DFT results

We ran LAK on r2SCAN geometries on an O atom (neighbours Ga at 1.81 Å (which has 3 O), In at 2.05 Å (6 O), In at 2.11 Å (5 O); 2.64 Å from the defect) at an O vacancy (charge +1; the missing O was bonded to 1 In, 1 Ga and 1 Zn; nearest metals Ga at 1.7 Å, Zn at 1.9 Å, In at 2.1 Å, In at 3.2 Å and Ga at 3.3 Å) in amorphous In-Ga-Zn-O (In:Ga:Zn = 4:2:3) (remark: a learned potential made the glass; this form is never the stable one in HSE06) and found that its N_s↑ − N_s↓ in the atom's PAW sphere is 0.005 electrons and its α minus β p-electron population in the atom's PAW sphere is 0.074 electrons.

When the reaction Mo(NMe2)4 → C8H23MoN4* + H* (by C-H scission; Mo(NMe2)4 = tetrakis(dimethylamido)molybdenum) on bare Pt(111) (1.07 nm² cell, gas at 10 Pa) is calculated with transition-state theory on r2SCAN+rVV10 (remark: this method missed its lab check on sticking probabilities; its electronic state is in doubt; with estimated vibrations), the log10 of the reaction probability at 250 °C is 0.0.